Computed values

At the BLYP level, hexagonal Co4PtNi (P6/mmm) (6 GPa) shows a computed E_g of 0.00 eV.

At the TASK level, rhombohedral Ba4TeSe3 (R-3m) shows a conduction-band effective mass of 0.43 m₀.

According to hybrid DFT (HSE06), cubic IrCoZnGa (F-43m) (remark: without LO-TO splitting) has a highest phonon wavenumber at q = 0 (without LO–TO splitting) of 231 cm⁻¹.

According to DFT (r2SCAN), Y2SeS2 (C2/m) has an ε_∞ (isotropic average) of 5.693 and a static refractive index n(0) averaged over directions of 2.386.

According to hybrid DFT (HSE06), rhombohedral CdZr2N (R-3m) has a computed E_g of 0.00 eV.

Experimentally, unstrained ZnS (8H, P63mc) has a band gap of 3.83 eV. According to DD-RSH-CAM, 8H-zinc sulphide (under biaxial strain of +1.6% in the (11-20) plane) has a computed E_g of 3.86 eV.

According to MS-B86bl, tetragonal RhGa2 (I4/mcm) (remark: doubtful) has an electronic density of states near the Fermi level (within about 0.2 eV) of 0.494 states/eV per atom.

At the MACE-MPA-0 (machine-learned potential) level, tetragonal BeZnSn2As4 (I-42m) shows a polycrystalline shear modulus in the Voigt-Reuss-Hill approximation of 28.31 GPa, a Young's modulus (Voigt–Reuss–Hill average) of 74.08 GPa, an elastic stiffness c11 of 90.19 GPa, an elastic stiffness c12 of 52.46 GPa, an elastic stiffness c13 of 51.43 GPa and an elastic stiffness c33 of 88.49 GPa.

At the PET-OMAD-S (machine-learned potential) level, GeSi9 (Imm2) shows an elastic Debye temperature θ_D of 522.0 K.

At the PET-OMat-S (machine-learned potential) level, tetragonal Ti4RhCu (P4/mmm) shows a formation energy from the elements of -0.36 eV per atom.

According to DFT (r2SCAN), trigonal Cd5HgSTe5 (P3m1) has a harmonic mean of the directional hole effective masses of 0.190 m₀.

According to SevenNet-0 (machine-learned potential), monoclinic MgY2F8 (C2/m) has a lowest Γ-point phonon frequency excluding acoustic modes (imaginary reported as negative) of 104.6 cm⁻¹.

At the DFT-PBEsol level, orthorhombic AlSn3Cu2 (Fmm2) (uniaxially strained by -2.4% along [010]) shows an electronic density of states near the Fermi level (within about 0.2 eV) of 0.357 states/eV per atom, an elastic strain energy of 3.276 meV atom⁻¹ and a uniaxial tensile stress (negative in compression) of -2.296 GPa.

At the DFT-PBEsol level, orthorhombic Mg3Se2Te (Imm2) shows a mean atomic volume of 28.4 A^3/atom.

At the DFT-PBEsol level, trigonal LiInAs (P-3m1) shows a mean atomic volume of 22.5 A^3/atom.

In experiments on Fe3Si (Fm-3m), the saturation moment per atom is 1.27 μB (D0_3, 6.5 K, bulk, prepared at 800 C). At the DFT-PBEsol level, Fe3Si (Fm-3m) shows a net magnetic moment μ of 1.18 μ_B/atom.